Calculated properties

Compound & Symmetry & System & Functional & Result \\
\hline
CdBe4S2Se3 & Imm2 & +3% uniaxial strain along [010], other dimensions held & GGA-PBEsol & lowest optical phonon at the zone centre (negative if imaginary) 50.93 cm⁻¹; mean electronic relative permittivity 6.222; long-wavelength refractive index (mean over directions) 2.494 \\
Fr$_2$PdH$_6$ & Fm$\bar{3}$m, #225 & at p = 2 GPa & GGA-PBEsol & lowest optical phonon at the zone centre (negative if imaginary) 52.18 cm⁻¹; mean electronic relative permittivity 3.275; long-wavelength refractive index (mean over directions) 1.810; birefringence (extraordinary less ordinary index) 0.000 \\